DFT results

CrAuF4 (No. 11) by r²SCAN → magnetic moment 0.50 Bohr magnetons per atom
EuTe (No. 225) by WC → magnetic moment 3.50 Bohr magnetons per atom